GGA-PBEsol run on CaTe2 (space group Pa-3, No. 205), P at the Te position (P_Te), 1 in every 16 substituted finished: cell spin magnetic moment = 0.999 μB, max. atomic spin moment m_s = 0.216 μB
GGA-PBE run on Pt2GeSi (space group Pmn21), (100) surface, 7.3 Å film finished: work function Φ = 4.73 eV
GGA-PBE run on Ru3Cu(11-20) surface (space group P-6m2, No. 187), film 8.1 angstroms in thickness finished: work function Φ = 4.35 eV
WC run on SbAs3 (space group R-3m, No. 166) (remark: doubtful: it includes the strain energy of another functional's geometry) finished: mixing energy relative to Sb and As in the R-3m structure = 24.52 meV atom⁻¹
r²SCAN run on Hg2ZnTeS2 (space group Imm2, No. 44) finished: transverse acoustic velocity v_T in polycrystalline form = 1.647 km/s, Debye temperature from elastic wave velocities = 184.7 K
HSE06@PBE run on HfSnGe2O8 (space group Cmm2, No. 35), neutral O vacancy (V_O) (site 4 of 4), simulation box of 24 atoms finished: computed widest gap in the density of states around E_F = 2.276 eV, computed gap between the highest occupied and lowest unoccupied levels = 2.276 eV
PW91 run on Ge4P2BrCl, Te substituting for Cl in a sheet, 1 in 4 (remark: doubtful: it includes the strain energy of another functional's geometry) finished: substitutional energy = 1.70 eV
SevenNet-l3i5 (machine-learned potential) run on TiMo(010) surface (space group Cmmm, No. 65), film 6.9 angstroms in thickness finished: surface energy per unit area = 1.82 J m-2
HSE run on SiGe(100) surface (space group Pnma, No. 62), slab thickness 9.8 Å, H-passivated finished: computed lowest direct bandgap = 1.379 eV
GGA-PBE run on ZrNiSi2 (space group Pmn2_1, No. 31) finished: DOS within ~0.2 eV of E_F = 0.283 states/eV per atom
PET-MAD-S 1.6 (machine-learned potential) run on TaNbAsP (space group Imm2, No. 44) (remark: without LO-TO splitting) finished: maximum zone-center phonon frequency (no LO-TO splitting) = 357 cm⁻¹
HSE06@PBE run on CdH2O2 (space group P-3m1, No. 164), 2D slab, N = 4 layers finished: computed lowest direct bandgap = 3.510 eV
r²SCAN run on Na2MoO4 (space group Fd-3m) finished: cell length a = 9.067 Å [measured: a = 9.108 Å (spinel, 298 K)]
r2SCAN+SOC run on TaNbC2 (space group Pmma), W substituting for Nb, 1 in 8 (remark: doubtful: it includes the strain energy of another functional's geometry) finished: substitutional energy = 1.37 eV
HSE run on ScInAl2S6 (space group R3, No. 146) finished: computed widest gap in the density of states around E_F = 2.974 eV, computed gap between the highest occupied and lowest unoccupied levels = 2.974 eV
PBE+D3(BJ) run on Mo4S3Te5 (space group Pm, No. 6) finished: DOS within ~0.4 eV of E_F = 0.376 states/eV per atom